Q: What does HSE06 give for a S–Sn defect pair (S_Ge–Sn_Ge) in Ge-I (most favourable atomic arrangement for each defect charge) (remark: it may have changed its form)?
A: The E_v-referenced +1/0 charge-state transition energy at -2% biaxial strain in the (001) plane, most favourable orientation is 0.268 eV.